Computed values

Formula  Space group  System  Theory  Remark  Aluminum-27 A-tensor principal value closest to zero [MHz]  Intermediate-magnitude principal value of the ²⁷Al hyperfine tensor [MHz]  Largest-magnitude principal value of the ²⁷Al hyperfine tensor [MHz]
AlN  -  substitutional silicon on the nitrogen site, charge +2, spin 3/2, about C3v symmetry, nucleus: Al with 4 N at 1.86 to 1.90 Å, 4.9 Å from the atom with the most spin, mean of 6 alike  HSE06  the isotropic part lacks core polarization  1.63  1.68  3.39
α-Al2O3  R-3c  interstitial Al, charge +2, spin 1/2, about C3 symmetry, nucleus: Al with 3 O at 1.77 Å and 1 Al at 2.25 Å, with the most spin  HSE06  this charge is never the stable one; the isotropic part lacks core polarization  1274  1274  1418